Simulation summary

InTe (indium(II) telluride) (R3m, no. 160), -1.5% biaxial strain in the (0001) plane
functional: r2SCAN+D3(BJ)
strain energy: 3.547 meV per atom
mean in-plane stress (negative in compression): -1.065 GPa

Ag3As (Pmmn)
functional: DFT-r2SCAN
frequency of the lowest Γ-point optical mode (negative values denote imaginary frequencies): 37.21 cm-1